rev-vdW-DF2 gives trigonal S2 Se4 W3 (P3m1, trigonal) a heat of formation of -0.7 eV atom⁻¹.

DFT (LDA) gives rhombohedral In4 Sc4 Se1 Te7 (R3m, rhombohedral) (remark: doubtful: it includes the strain energy of another functional's geometry) a heat of formation of -0.9 eV atom⁻¹.

DFT-r2SCAN predicts that monoclinic Al1 Au1 (P2_1/m, monoclinic) has a heat of formation of -0.4 eV atom⁻¹. Experimentally, Al1 Au1 (phase not stated) has a formation enthalpy of -18.5 kcal/mol, or -0.401 eV/atom (298 K).

MACE-MPA-0 (machine-learned potential) predicts that monoclinic Al2 Co1 Ge2 (C2/m, monoclinic) has a heat of formation of -0.2 eV atom⁻¹.